{"formula": "AuPd3", "sg": "#139", "case": "-0.75% biaxial strain in the (100) plane", "xc": "EAM (force field)", "mean atomic volume [Å^3/atom]": 15.2}